DFT results

Compound	Case	Method	Remark	Result
amorphous Si<sub>3</sub>N<sub>4</sub> surface terminated with 4.3 NH<sub>2</sub> and 4.3 NH per nm²	etch step (*N)SiF3 + HF(g) + HF(g) → *NH + HF(g) + SiF4(g) (HF breaking the last Si-N back bond, with a second HF as the proton's relay; once the site has reacted with 2 HF; the site also has a dative bond to *NH2), scission of the 1.73 Å bond at five-coordinate Si, initially bound to F (1.61, 1.61, 1.63 Å) and N (1.73, 2.15 Å), 1.16 nm² cell	HSE06-D3(BJ)//r²SCAN+rVV10	its edge-sharing tetrahedra may be unusually reactive; one patch of a glass that a learned potential made; one site of one small amorphous model; the surface is metastable, as it has a lower form	calculated electronic band gap of the thin slab model at the end of the step, including surface states, with any evolved gas removed 4.46 eV; top of the slab's occupied states relative to vacuum at the end of the step, with any evolved gas removed -5.29 eV; E<sub>LUMO</sub> − E<sub>vac</sub> of the slab (after the step, any gaseous product desorbed) -0.83 eV
H-covered Si(110)	neutral In atom on Si's site, 1.25 nm² cell	HSE06-D3(BJ)//r²SCAN+rVV10	its electronic state is in doubt; its k-points omit Γ, so the gap may be too wide	calculated gap of the thin slab with its surface states (with In in the top atomic layer) 0.26 eV; highest occupied level of the slab (with In in the top atomic layer, relative to vacuum) -5.39 eV; lowest unoccupied level of the slab (with In in the top atomic layer, relative to vacuum) -5.13 eV; calculated gap of the thin slab with its surface states (with In in the second atomic layer) 0.28 eV; highest occupied level of the slab (with In in the second atomic layer, relative to vacuum) -5.23 eV; lowest unoccupied level of the slab (with In in the second atomic layer, relative to vacuum) -4.95 eV
Si(110) with all other surface sites terminated by H	reaction SiF4(g) → SiF3* + F* (dissociative adsorption) at two bonded surface atoms (bare Si and bare Si), lateral cell size 1.25 nm²	HSE06-D3(BJ)//r²SCAN+rVV10	its k-points omit Γ, so the gap may be too wide	calculated E<sub>gap</sub> (thin slab, incl. surface states, before reaction) 1.40 eV; E<sub>HOMO</sub> (slab, vs. vacuum, before reaction) -5.35 eV; slab LUMO energy relative to vacuum before the reaction step -3.95 eV; calculated gap between the highest occupied and lowest unoccupied levels of the thin slab at the transition state (surface states included) 2.08 eV; calculated energy gap of the thin slab including surface states with the products bound to the surface 2.50 eV
OH-terminated SiO<sub>2</sub>(101) (α-cristobalite, single silanols, 4.9 OH nm⁻²)	etch step (*O)3Zr(OH) + HF(g) → (*O)3ZrF + H2O(g) (HF replacing OH; Zr in place of the reacting Si atom), 1.63 nm² slab model	HSE06-D3(BJ)//r²SCAN+rVV10	-	calculated electronic gap of the starting thin slab model, counting surface states 7.52 eV; HOMO level of the slab before the etch step (E<sub>vac</sub> = 0) -9.06 eV; lowest unoccupied level of the slab relative to the vacuum level before reaction -1.54 eV; calculated electronic band gap of the thin slab model at the end of the step, including surface states, with any evolved gas removed 7.65 eV; top of the slab's occupied states relative to vacuum at the end of the step, with any evolved gas removed -9.10 eV; E<sub>LUMO</sub> − E<sub>vac</sub> of the slab (after the step, any gaseous product desorbed) -1.46 eV
adsorbate-free AlN(11-20)	reaction AlCH3(g) → AlCH3* (adsorption of a growth species), lateral cell size 1.07 nm²	r²SCAN+rVV10	its k-points omit Γ, so the gap may be too wide	calculated gap of the thin slab with its surface states (before adsorption) 4.02 eV; calculated gap of the thin slab with its surface states (with the molecule adsorbed) 2.73 eV
InGaZnO<sub>4</sub> (amorphous, OH coverage 6.9 nm⁻²)	reaction O-InMe(dmp)* + H2O → O-In(OH)(dmp)* + CH4 (co-reactant's ligand exchange; following O-H* + InMe2(dmp) → O-InMe(dmp)* + CH4; the grafted In is bonded to two O of the surface; dmp = 3-dimethylaminopropyl), lateral cell size 1.16 nm²	HSE06-D3(BJ)//r²SCAN+rVV10	one patch of a glass that a learned potential made	calculated E<sub>gap</sub> (thin slab, incl. surface states, before reaction) 2.79 eV; E<sub>HOMO</sub> (slab, vs. vacuum, before reaction) -5.93 eV; slab LUMO energy relative to vacuum before the reaction step -3.14 eV; calculated gap between the highest occupied and lowest unoccupied levels of the thin slab at the transition state (surface states included) 2.02 eV; calculated thin-slab band gap with surface states for the product surface after any gaseous product has desorbed 2.70 eV; top of the slab's occupied states referenced to vacuum after the step once any gaseous product has left -6.21 eV
H-terminated 4H-SiC(0001) (one H per surface Si atom)	etch step (*C)3SiF + HF(g) → (*C)2SiF2 + *CH (HF breaking the Si-C back bond), 0.98 nm² slab model	HSE06-D3(BJ)//r²SCAN+rVV10	on the hexagonally stacked one of this polytype's two terraces	calculated electronic gap of the starting thin slab model, counting surface states 3.42 eV; HOMO level of the slab before the etch step (E<sub>vac</sub> = 0) -6.71 eV; lowest unoccupied level of the slab relative to the vacuum level before reaction -3.29 eV; calculated gap between the highest occupied and lowest unoccupied levels of the thin slab at the TS, including surface states 3.39 eV; calculated E<sub>gap</sub> (thin slab, incl. surface states, products adsorbed) 3.38 eV
bare monoclinic HfO2(-111)	reaction AlMe3 → AlMe2* + Me* (dissociative adsorption), lateral cell size 1.31 nm²	HSE06-D3(BJ)//r²SCAN+rVV10	-	calculated E<sub>gap</sub> (thin slab, incl. surface states, before reaction) 5.62 eV; E<sub>HOMO</sub> (slab, vs. vacuum, before reaction) -7.55 eV; slab LUMO energy relative to vacuum before the reaction step -1.94 eV; calculated gap between the highest occupied and lowest unoccupied levels of the thin slab at the transition state (surface states included) 4.92 eV; calculated energy gap of the thin slab including surface states with the products bound to the surface 4.29 eV
fluorinated α-Al2O3(0001), with 5.1 terminal F and 5.1 bridging F per nm²	etch step *AlF2 + HF(g) → *AlF2-F + H (on 1 O) (HF splitting its H-F bond), 1.37 nm² slab model	HSE06-D3(BJ)//r²SCAN+rVV10	-	calculated electronic gap of the starting thin slab model, counting surface states 7.61 eV; HOMO level of the slab before the etch step (E<sub>vac</sub> = 0) -11.19 eV; lowest unoccupied level of the slab relative to the vacuum level before reaction -3.59 eV; calculated gap between the highest occupied and lowest unoccupied levels of the thin slab at the TS, including surface states 7.26 eV
chlorine-passivated Si<sub>0.5</sub>Ge<sub>0.5</sub>(100)-2×1 surface with a single Cl bonded to every dimer atom	etch step (*Ge)2(*GeCl)SiCl → the surface without it + SiCl2(g) (SiCl2 leaving, with its neighbour's Cl), at the Si that starts bonded to Cl at 2.04, Ge at 2.38, Ge at 2.39 and Ge at 2.46 Å, whose 2.39 Å bond breaks, whose 2.38 Å bond breaks, whose 2.46 Å bond breaks, 1.22 nm² cell	HSE06-D3(BJ)//r²SCAN+rVV10	for the first to leave a perfect terrace; its k-points omit Γ, so the gap may be too wide; one random arrangement of the alloy	calculated electronic band gap of the thin slab model at the end of the step, including surface states, with any evolved gas removed 0.97 eV; top of the slab's occupied states relative to vacuum at the end of the step, with any evolved gas removed -6.54 eV; E<sub>LUMO</sub> − E<sub>vac</sub> of the slab (after the step, any gaseous product desorbed) -5.57 eV
Ge(100)(2×1) with two H atoms per dimer (one on each Ge)	etch step (*Ge)2(*GeH)GeH + HF(g) + H2O(g) → (*Ge)2GeHF + *GeH2 + H2O(g) (HF breaking the Ge-Ge dimer bond, with H2O as the proton's relay), 1.28 nm² slab model	HSE06-D3(BJ)//r²SCAN+rVV10	its k-points omit Γ, so the gap may be too wide	calculated electronic gap of the starting thin slab model, counting surface states 1.74 eV; HOMO level of the slab before the etch step (E<sub>vac</sub> = 0) -5.11 eV; lowest unoccupied level of the slab relative to the vacuum level before reaction -3.37 eV; calculated gap between the highest occupied and lowest unoccupied levels of the thin slab at the TS, including surface states 1.77 eV; calculated electronic band gap of the thin slab model at the end of the step, including surface states, with any evolved gas removed 1.85 eV; top of the slab's occupied states relative to vacuum at the end of the step, with any evolved gas removed -5.35 eV
H-covered Si(001)-2×1	neutral Sn atom on Si's site, 2.36 nm² cell	HSE06-D3(BJ)//r²SCAN+rVV10	its k-points omit Γ, so the gap may be too wide	calculated gap of the thin slab with its surface states (with Sn in the third atomic layer (between the dimer rows)) 1.78 eV; highest occupied level of the slab (with Sn in the third atomic layer (between the dimer rows), relative to vacuum) -5.23 eV; lowest unoccupied level of the slab (with Sn in the third atomic layer (between the dimer rows), relative to vacuum) -3.45 eV; calculated gap of the thin slab with its surface states (with Sn in the third atomic layer (under a dimer row)) 1.77 eV; highest occupied level of the slab (with Sn in the third atomic layer (under a dimer row), relative to vacuum) -5.25 eV; lowest unoccupied level of the slab (with Sn in the third atomic layer (under a dimer row), relative to vacuum) -3.48 eV
clean Si(001)-2×1, with its top layer of P	neutral Sn atom on Si's site, 2.36 nm² cell	HSE06-D3(BJ)//r²SCAN+rVV10	includes a rearrangement of the surface; its k-points omit Γ, so the gap may be too wide	calculated gap of the thin slab with its surface states (with Sn in the third atomic layer (under a dimer row)) 1.60 eV; highest occupied level of the slab (with Sn in the third atomic layer (under a dimer row), relative to vacuum) -6.06 eV; lowest unoccupied level of the slab (with Sn in the third atomic layer (under a dimer row), relative to vacuum) -4.46 eV
clean anatase TiO<sub>2</sub>(101) surface	etch step ClF3(g) → ClF2 (on 1 O) + F (on 1 Ti) (ClF3 breaking its Cl-F bond), 1.16 nm² slab model	HSE06-D3(BJ)//r²SCAN+rVV10	-	calculated electronic gap of the starting thin slab model, counting surface states 4.04 eV; HOMO level of the slab before the etch step (E<sub>vac</sub> = 0) -8.58 eV; lowest unoccupied level of the slab relative to the vacuum level before reaction -4.54 eV; calculated E<sub>gap</sub> (thin slab, incl. surface states, products adsorbed) 4.01 eV